{"compound": "low-cristobalite SiO2(101) carrying 4.9 single (Q³) SiOH groups per 100 Å²", "system": "reaction La-O-H* + GaMe3 → La-O-GaMe2* + CH4 (next cycle's ligand exchange; following O-H* + LaCp3 → O-La(C5H5)2* + CpH and then O-La(C5H5)2* + H2O → O-La(C5H5)(OH)* + CpH and then O-La(C5H5)(OH)* + H2O → O-La(OH)2* + CpH; the grafted La is bonded to two O and two OH of the surface), in-plane supercell area of 1.63 nm²", "method": "RPBE//r²SCAN+rVV10", "remark": "not checked against measurements; the starting surface has a lower form", "reactant adsorption energy (negative if bound) [eV]": -0.27, "reaction energy from separated reactants to separated products [eV]": -0.60, "net energy change from isolated reactants to isolated products at the most favorable site examined [eV]": -0.73, "energy of the adsorbed products relative to the separated reactants, prior to desorption [eV]": -0.55, "energy required to desorb the gaseous product [eV]": -0.04}
{"compound": "Si(111) surface with each topmost Si atom bonded to one H atom", "system": "etch step (*Si)SiBr3 + HF(g) → *SiH + SiBr3F(g) (HF breaking the last Si-Si back bond), simulation cell of 1.15 nm²", "method": "r²SCAN+rVV10", "remark": "not checked against measurements", "reactant adsorption energy (negative if bound) [eV]": -0.24, "reaction energy from separated reactants to separated products [eV]": -0.95}
{"compound": "amorphous AlOF", "system": "ligand transfer F* + SiCl3(CH3) → Cl* + SiFCl2(CH3), which hands Cl to a top Al atom (originally bonded to 4 F and 2 O), 1.39 nm² cell", "method": "RPBE//r²SCAN+rVV10", "remark": "not checked against measurements; one site of one small amorphous model; the starting site has a lower form", "adsorption energy before reaction (negative if bound) [eV]": 0.24, "reaction energy from the separated reactants to the separated products [eV]": -0.01, "ΔE_rxn (separated reactants → adsorbed products, before desorption) [eV]": 0.11, "energy change on desorption of the gaseous product [eV]": -0.13}
{"compound": "hydroxylated m-HfO2 ((-111)) with surface densities of 2.3 terminal OH, 2.3 bridging OH and 2.3 H2O per nm²", "system": "reaction O-H* + SiH3(NiPr2) → O-SiH3* + HNiPr2 (first ligand exchange), A = 1.31 nm² per surface cell", "method": "r²SCAN+rVV10", "remark": "not checked against measurements", "adsorption energy before reaction (negative if bound) [eV]": -0.76, "reaction energy from separated reactants to separated products [eV]": -0.37, "reaction energy for the lowest-energy site found, between separated reactants and separated products [eV]": -1.01}